Simulation summary

Compound; Space group; Functional; Plasma energy of the free electrons [eV]
lanthanum platinum telluride La8Pt3Te5; R-3m; r²SCAN, from the optical spectrum; 1.62